Simulation summary

At the optB88-vdW//rev-vdW-DF2 level, CH3O adsorbed on Ru(0001) precovered with 5.9 C2H5 per nm² (1.02 nm² cell) (remark: the same calculation in rev-vdW-DF2 missed its lab check on clean surfaces) shows a formation energy (against CH4(g), H2O(g) and H2(g)) of 0.93 eV and a change in adsorption energy from the clean surface (positive if weaker) of 0.65 eV. According to HSE06 on r2SCAN geometries, an O atom (bonded to 4 In at 2.19 to 2.44 Å) in amorphous indium-zinc oxide (5:1 In:Zn) (defect-free, melt-quenched sample 4) (remark: such values missed their lab check; a learned potential made the glass) has a quadrupole coupling C_Q of ¹⁷O of 2.75 MHz. At the r2SCAN on HSE06 geometries level, the C-vacancy pair (C_{O}–v_{O}) in ferroelectric orthorhombic HfO2 (charge +1, spin 1/2, on the O site with 4 Hf at a mean 2.18 Å and the O site with 4 Hf at a mean 2.18 Å, about C1 symmetry, nucleus: Hf with 6 O at 2.06 to 2.25 Å and 1 C at 2.32 Å, 2.32 Å from the atom with the most spin) (remark: this charge is never the stable one; the electron may be partly the host's own; the isotropic part lacks core polarization) shows an isotropic ¹⁷⁷Hf hyperfine coupling a of 60.0 MHz and an axial ¹⁷⁷Hf hyperfine coupling b (A∥ = a + 2b) of 6.21 MHz. According to HSE06 hybrid DFT, the Au-C pair (Au_{Si}–C_{i}) in Si (total magnetic moment 0 μB for q = -1 and 1 μB for q = -2) (remark: the same atoms are lower as another defect; the spin is unsure; may be a broken-symmetry spin state; such energies were too low in their lab check) has a vertical photoionization energy (electron release from charge -2) of 0.20 eV and a vertical emission energy if radiative (hole capture at charge -2) of 0.95 eV. At the r2SCAN+rVV10 level, the antipolar Pbca phase of HfO2 with 12.5% Ce substitution on the cation sublattice (epitaxially strained to the (001) plane of the polar phase at +2% biaxial strain, in its own lowest-energy orientation, single Hf28Ce4O64 SQS) (remark: not checked against measurements) shows a shortest edge of the pseudocubic cell of 4.972 Å, a middle edge of the pseudocubic cell of 5.174 Å and a longest edge of the pseudocubic cell of 5.378 Å. According to HISS, a C dangling bond (three Si back bonds) near the interface of SiO2 with the polar faces of 4H-SiC (0.8 Å into the 4H-SiC from interface 2, the C face, (000-1), of 4H-SiC against SiO2, total charge +1, reaction: C-F → bare C + F in a nearby bond) (remark: one path at one site in one model; a doubtful saddle; an unconfirmed saddle; not checked against measurements) has an energy of the transition state relative to the neutral passivated site alone and a hole at the valence edge of 4H-SiC of 3.80 eV. According to LAK with a full core hole on r2SCAN geometries, an O atom (neighbours Ga at 1.98 Å (which has 4 O), Ga at 2.08 Å (5 O), In at 2.24 Å (5 O), In at 2.29 Å (5 O); 2.19 Å from the defect) at an O vacancy (charge +2; the missing O was bonded to 2 In and 1 Ga; nearest metals In at 2.3 Å, Ga at 2.3 Å, In at 2.4 Å, Ga at 3.2 Å and In at 3.4 Å) in amorphous indium-gallium oxide (3:1 In:Ga) (broadening width 1 eV, energies corrected to reproduce the experimental peak in ZnO) (remark: such values missed their lab check; a learned potential made the glass; includes a lasting rearrangement of the glass) has an onset of the O K-edge absorption (where the cross-section reaches 0.25 Mb) of 531.58 eV, a centroid of the O K-edge absorption (over 528 to 548 eV) of 538.23 eV, a peak energy of the O K-edge absorption (1st of 3 peaks) of 533.7 eV, a peak energy of the O K-edge absorption (2nd of 3 peaks) of 536.3 eV and a peak energy of the O K-edge absorption (3rd of 3 peaks) of 539.2 eV. At the r2SCAN on HSE06 geometries level, a Mo atom occupying a Ti lattice site in tetragonal O3SrTi (space group I4/mcm, no. 140) (charge -1, spin 3/2, about C4h symmetry, nucleus: Mo with 6 O at 2.02 Å, part of the defect and with the most spin) (remark: some of the distortion may be the host's own) shows a net spin on the atom (in its Voronoi cell) of 1.654 electrons. At the TASK level, Mg-on-Al substitutional defect near the amorphous Al2O3/amorphous InGa3Zn2O8 heterointerface (within a-InGa3Zn2O8, 0.0 Å beyond interface 1, first shell of 5 O) (remark: one site in one model; shallow levels aren't counted) shows a stable charge across the gap of amorphous InGa3Zn2O8 of -1 e. At the rev-vdW-DF2//r2SCAN+rVV10 level, the reaction Zr* + 4 F* + 3 iPrOH(g) → Zr vacancy + ZrF(OiPr)3(g) + 3 HF(g) at a top Zr atom (originally bonded to 6 F; already out on the surface, 6.4 Å from its lattice site) on m-ZrO2(-111) fluorinated to 18.0 F per nm² (rebuilt surface geometry, in-plane cell area 1.33 nm²) (remark: r2SCAN+rVV10 missed its lab check on which materials etch; the surface has many rebuilt forms, and lower ones may exist; the surface is metastable, as it has a lower form) shows an overall reaction energy per atom removed of 3.18 eV. According to a collision-limit estimate on PBE0-D3(BJ) with Lindemann falloff, the gas-phase reaction Co(Me-amd)2 → Co(Me-amd) + Me-amd (Me-amd: N,N'-dimethylacetamidinate) (remark: not checked against measurements; a ground state's spin is unsure) has a log10 of an upper bound on the rate constant in s⁻¹ (300 °C, in 100 Pa of N2) of -15.8. At the r2SCAN meta-GGA level, a Zn atom (bonded to 4 O; 3.34 Å from the defect) at an O vacancy with one H 3.6 Å away (charge -1; as H on metal; the missing O was bonded to 4 Zn; the metals nearest to the vacant site are Zn at 1.6 Å, In at 1.6 Å, Zn at 1.9 Å, Zn at 3.3 Å and Zn at 3.5 Å) in amorphous In-Ga-Zn-O (In:Ga:Zn = 1:3:6) (remark: such values missed their lab check; a learned potential made the glass; metals trap two of the electrons, and in HSE06 such forms are almost never as stable as charge +1) shows a quadrupole coupling C_Q of ⁶⁷Zn of 28.3 MHz and a field-gradient asymmetry η of 0.63. At the HISS level, Sn on Mg's site in MgO (space group Fm-3m) (net spin 0 μB at charge +2 and 1 μB at charge +1) (remark: one charge is never the lowest (negative U); such values missed their lab check) shows an emission width at 0 K (hole capture at charge +1) of 0.89 eV. According to r2SCAN+rVV10, one triplet O2 molecule in amorphous Al3O3N (at one cell's lowest site, centred 2.43 Å from the nearest atom of the undisturbed glass, closest contact O to O 2.54 Å) (remark: not checked against measurements; a learned potential made the glass; bonds of the glass change; the search can miss sites where the gas takes an electron or reacts) has a solution energy (from the free gas, negative if bound) of 0.70 eV and a zero-point correction to the solution energy of 0.05 eV. According to CCSD(T)//ωB97X-D3(BJ), gaseous MoOCl(NEtMe) (name: chloro(ethylmethylamido)oxomolybdenum) (remark: not checked against measurements) has an anion vertical detachment energy of 1.42 eV. According to ωB97M-V/SMD//B3LYP-D4, the aqueous cleavage of the Al-O bond of AlCl2(H2O)-OAl(OH)2(H2O) (a cluster model of Al2O3) by HF (3 further explicit waters, etchant at 1 mol/L, a path on which the metal first binds the new group) (remark: this method missed its lab check; the metal has fewer neighbors than in many solids, so may react far more easily than its film; the metal may hold too few waters; ωB97M-V's barriers on metals are below measured ones; forms with a further bridge, which can be much lower, were left out) has a gas-phase electronic part of the Gibbs energy barrier at 25 °C of 76.7 kJ/mol, a continuum solvation part of the Gibbs energy barrier at 25 °C of -55.6 kJ/mol, a zero-point part of the Gibbs energy barrier at 25 °C of 10.6 kJ/mol, a thermal enthalpy part of the Gibbs energy barrier at 25 °C of -3.2 kJ/mol and an entropic (-TΔS) part of the Gibbs energy barrier at 25 °C of 9.5 kJ/mol. At the HISS level, V_O near the orthorhombic HfO2(100)/amorphous SiO2 interface (5.0 Å into the amorphous SiO2 from interface 1, total charge 0, reaction: Si-Si + a free H atom → Si• + H-Si, or a bridge of H) (remark: one path at one site in one model; an end point may not be fully relaxed; may include a change elsewhere in the stack; more than one step, with one saddle converged; not checked against measurements) shows an energy of the transition state relative to the neutral site alone and a free H atom of 0.09 eV. According to RPBE on r2SCAN geometries, a Zr atom occupying an Al lattice site in Au-Al compound AuAl2 (space group Fm-3m, no. 225) (chemical potentials bounded by the elemental phases or spontaneous vacancy formation, competing compounds not considered) (remark: not checked against measurements) has a solution energy (Au-rich, Zr from bulk Zr) of -0.02 eV and a solution energy (Al-rich, Zr from bulk Zr) of 0.61 eV. At the LAK on r2SCAN geometries level, an O atom (bonded to 2 In and 1 Zn; 2.70 Å from the defect) at an O vacancy holding two H (charge 0; as two H on metals; the missing O was bonded to 2 In and 2 Zn; nearest metals Zn at 2.0 Å, In at 2.1 Å, Zn at 2.5 Å, In at 2.7 Å and In at 3.4 Å) in amorphous indium-zinc oxide (1:1 In:Zn) (remark: such values missed their lab check; a learned potential made the glass; the structure isn't a minimum in HSE06) shows a quadrupole coupling C_Q of ¹⁷O of 3.60 MHz. At the r2SCAN ΔSCF on r2SCAN+rVV10 geometries level, a C atom (in a molecule with no bond to the surface; bonded to 3 H and C; one of 2 alike) of intact adsorbed 3-hexyne on surface-hydroxylated (0001) α-Al2O3 (areal density of bridging OH = 15.3 nm⁻²) (surface coverage 0.73 nm⁻²) (remark: not checked against measurements) shows a core-level C 1s binding-energy shift (relative to C bonded to 3 H and C in gaseous hexyne) of -0.95 eV, an initial-state part of the C 1s shift (relative to C bonded to 3 H and C in gaseous hexyne) of -0.08 eV and a final-state (screening) part of the C 1s shift (relative to C bonded to 3 H and C in gaseous hexyne) of -0.87 eV. At the RPBE at r2SCAN's lattice level, the Sc-Si pair (Sc_{Si}–Si_{C}) in 4H-CSi (space group P6_3mc, no. 186) (polytype 4H, total charge Q = +3, local symmetry Cs) shows a mean distance from Si to 3 C neighbours (for the defect's Si) of 1.863 Å. At the r2SCAN-D4//ωB97X-D3(BJ) level, the gas-phase oxidative addition Ru(cod)(CO)2 + SiH2Cl2 → Ru(SiH2Cl)(cod)Cl(CO)2 (cod: 1,5-cyclooctadiene) (remark: the same calculation in ωB97M-V missed its lab check on transition metals' reaction enthalpies) shows a reaction enthalpy at 298 K of -88.8 kJ/mol. According to HSE06-D3(BJ)//r2SCAN+rVV10, the ligand transfer Cl* + Zn(CH3)2 → CH3* + ZnCl(CH3), which hands CH3 to a top Mg atom (originally bonded to 5 Cl) on MgCl2(10-14) (1.56 nm² cell) (remark: not checked against measurements) has an adsorption energy before reaction (negative if bound) of -0.61 eV and a reaction energy (from the separated reactants to the separated products) of 1.09 eV. At the r2SCAN on r2SCAN+rVV10 geometries level, 2H-WSe2 (P63/mmc) with O on 6.25% of the Se sites (2.0×10²¹ cm⁻³) (bulk layered crystal, periodic array of neutral dopants, at the undoped r2SCAN+rVV10 lattice, no spin-orbit coupling) (remark: not checked against measurements) shows a number of free carriers per dopant in the host's bands of 0.00.